First-principles data

We ran r²SCAN+U on sodium iron carbonophosphate (Na<sub>3</sub>Fe(CO<sub>3</sub>)(PO<sub>4</sub>)) [P2<sub>1</sub>/m] and found that its magnetic moment is 0.00 μB per atom.
We ran HSEsol on PtGeSe [Pca21] and found that its calculated least direct gap is 1.54 eV, its calculated band gap with spin-orbit coupling is 1.00 eV, its density is 10.74 g/cm³ and its energy above competing phases is -204 meV/atom. As measured, PtGeSe (Pca21) has a density of 10.57 g/cm³ (X-ray density).
When CaLaCuFeO<sub>6</sub> [Pc] is calculated with DFT-r2SCAN, the formation energy is -2.27 eV per atom.
When TaVMo [Imma] is calculated with DFT-r2SCAN, the magnetic moment is 0.00 μB per atom.